With GGA-PBE, we obtain for KLiBi2O6 (R32) (remark: doubtful: it includes the strain energy of another functional's geometry) an energy of mixing from LiBiO3 and KBiO3 in the R-3c structure of 65.58 meV/atom.